When a K_i center in 4H-SiC is calculated with HSE06 hybrid DFT (remark: this charge state isn't settled), the K–C nearest-neighbour bond length for charge -1 is 2.13 Å.